{"compound": "Bi2MgPdO6", "space_group": "P21/c", "method": "DFT-r2SCAN", "Bi rms displacement from equilibrium along a, ⟨u_a²⟩^(1/2), at 298 K [angstrom]": 0.075, "root-mean-square displacement of bismuth atoms along b at 298 K [angstrom]": 0.075, "rms thermal displacement of Bi atoms parallel to c at 298 K [angstrom]": 0.077, "Mg rms displacement from equilibrium along a, ⟨u_a²⟩^(1/2), at 298 K [angstrom]": 0.080, "root-mean-square displacement of magnesium atoms along b at 298 K [angstrom]": 0.076, "rms thermal displacement of Mg atoms parallel to c at 298 K [angstrom]": 0.075}
{"compound": "CdHgSe₂", "space_group": "P3m1, #156", "method": "r2SCAN+rVV10", "formation enthalpy [eV per atom]": -0.5}
{"compound": "Cr₂MnNa₂Se₆", "space_group": "C2/m, #12", "system": "300 K", "method": "DFT-r2SCAN", "cubic anharmonicity of the forces at classical thermal amplitudes as a percentage of the harmonic term": 19, "four-phonon percentage of the total scattering rate of heat-carrying phonons": 11, "wave-like tunneling share of κL in percent": 7}
{"compound": "Ti4MoIr3", "space_group": "I4/mmm", "method": "PBEsol + spin-orbit coupling", "ωp (E ∥ a) [eV]": 3.9, "c-axis plasma frequency [eV]": 2.7}
{"compound": "PbBrCl", "space_group": "Pnma, #62", "method": "r2SCAN+rVV10", "V/N [Å^3/atom]": 27}
{"compound": "RhCuO₂", "space_group": "P6₃/mmc, #194", "system": "free holes", "method": "r2SCAN + spin-orbit coupling", "remark": "The undoped crystal's own electrons and holes change the coefficient by 10 μV/K or more up to 10¹⁹ per cm³ at 900 K, and the second set's often at heavier doping and lower temperature too. Those values, of which some even have their sign reversed, hang on the gap, and on giving electrons and holes the same relaxation time. r2SCAN usually makes a gap too narrow. HSE06 gives these bands a gap of 2.25 eV", "Seebeck coefficient S at T = 600 K and doping concentration 1e+18 cm⁻³ [μV/K]": 774, "Seebeck coefficient S at T = 600 K and doping concentration 1e+19 cm⁻³ [μV/K]": 583, "Seebeck coefficient S at T = 600 K and doping concentration 1e+20 cm⁻³ [μV/K]": 386, "Seebeck coefficient S at T = 600 K and doping concentration 1e+21 cm⁻³ [μV/K]": 196}
{"compound": "Nb₅Sb₄", "space_group": "I4/m, #87", "method": "PBEsol + spin-orbit coupling", "superconducting critical temperature Tc at μ* = 0.10 [K]": 0.00, "superconducting critical temperature Tc at μ* = 0.16 [K]": 0.00}
{"compound": "CaAl₂O₇B₂", "space_group": "R3̄c, #167", "method": "DFT-r2SCAN", "peak center of the strongest Raman line [cm⁻¹]": 403, "area % of the strongest Raman peak": 39, "Raman scattering efficiency S of the strongest mode [×10⁻⁹ per cm per sr]": 13, "total Raman scattering efficiency [×10⁻⁹ per cm per sr]": 32, "Tr(ε∞)/3": 2.40}
{"compound": "PdPS", "space_group": "Pbcn, #60", "system": "300 K", "method": "r2SCAN+rVV10", "lattice component of thermal conductivity (κl) [W/mK]": 22, "lattice thermal conductivity κl in the absence of isotopic disorder [W/mK]": 23, "lattice thermal conductivity at a grain size of 100 nm [W/mK]": 9.4, "thermal diffusivity of the lattice [mm²/s]": 12, "CV [MJ/(m³ K)]": 1.95, "Cv-weighted anharmonic phonon linewidth as % of frequency": 0.56}
{"compound": "β-TiBa₂O₄", "system": "300 K", "method": "DFT-r2SCAN", "a-axis phonon thermal conductivity κph [W/mK]": 1.1, "lattice thermal conductivity κl in the b direction [W/mK]": 1.6, "κL,c [W/mK]": 1.1}
{"compound": "LaPtO3", "space_group": "Pbcm", "method": "DFT-r2SCAN", "V/N [Å^3/atom]": 15}
{"compound": "Zn₃MgS₄", "space_group": "I4̄2m, #121", "method": "DFT-r2SCAN", "formation enthalpy [eV per atom]": -1.1}
{"compound": "cubic ZrBaO₃", "method": "DFT-r2SCAN", "frequency of the strongest IR mode [cm⁻¹]": 198, "IIR of the strongest band [km/mol]": 3335, "total integrated IR intensity [km/mol]": 6862, "highest LO frequency of the IR-active modes [cm⁻¹]": 691}
{"compound": "CdMgTe₂", "space_group": "Pm, #6", "method": "DFT-HSE06", "ε∞": 5.76, "refr. index": 2.40, "double refraction": 0.134, "sub-bandgap reflectance": 0.170, "high-frequency polarizability α∞ [Å³ per formula unit]": 20.0}
{"compound": "SnSiSe₄", "space_group": "P4̄2c, #112", "method": "r2SCAN and r2SCAN+rVV10", "remark": "signs depend on the cell's orientation", "clamped-ion electro-optic coefficient r41 [pm/V]": -2.00, "clamped-ion electro-optic coefficient r63 [pm/V]": -2.06}
{"compound": "BaRu4P12", "space_group": "Im-3", "method": "DFT-r2SCAN", "intraband plasma frequency Ωp [eV]": 1.7, "root-mean-square Fermi velocity [×10⁶ m/s]": 0.31, "electronic density of states N(EF) for both spin directions [per eV per atom]": 0.19, "electron-phonon coupling strength": 0.23, "electron-phonon coupling parameter for transport": 0.25, "median phonon energy weighted by α_tr²F(ω)/ω [meV]": 32}